Crystal	Case	Functional	Electric field gradient Vzz at the Sb site [10²¹ V/m²]	Sb quadrupolar asymmetry parameter ηQ	Nuclear quadrupole coupling constant (NQCC) of ¹²¹Sb [MHz]	Position of the highest-frequency Sb-121 NQR line [MHz]
ullmannite-type PdSbSe	element: Sb	r²SCAN with spin-orbit coupling	26.10	0.00	342.7	102.8